{"formula": "oxygen interstitial (O_i) in a-In-Ga-Zn-O with In:Ga:Zn = 2:1:2", "case": "at a site where it rests at charge 0 as a peroxide ion, with O bonded to Ga at 1.97 Å, In at 2.24 Å, and O bonded to Zn at 1.98 Å, Zn at 2.00 Å, Zn at 2.43 Å", "xc": "HSE06 (relaxed in HSE06)", "remark": "a learned potential made the glass; not checked against measurements, and a related check on crystals missed; one site in one model; a lower form exists; includes a lasting rearrangement of the glass", "transition level below conduction band (-1/-2) [eV]": 1.29, "transition level above valence band (0/-2) [eV]": 1.41, "transition level above valence band (-1/-2) [eV]": 0.97}
{"formula": "F on O's site in amorphous Ga-Zn oxide (Ga:Zn = 5:1)", "case": "at an O site originally bonded to Ga at 1.84 Å, Ga at 1.86 Å, Zn at 2.03 Å", "xc": "r²SCAN", "remark": "a learned potential made the glass; not checked against measurements; one site in one model; one of its charges may have a lower form; the ion has left its site, so it's more like an interstitial near a neutral vacancy; it settled at another place or with other bonds", "transition level below conduction band (+1/-1) [eV]": -0.20}